Calculated properties

formula	symmetry	functional	shear modulus [GPa]	Young's modulus [GPa]
LiBaMg11	C2/m	r²SCAN+rVV10	20	50
EuZn2Sb2	P-3m1	r²SCAN+rVV10	20	54